First-principles data

crystal	symmetry	method	volume per atom [Å^3/atom]
orthorhombic Ca2 Ni1 Pd1 Zn1	Imm2, No. 44	HSE12	20.6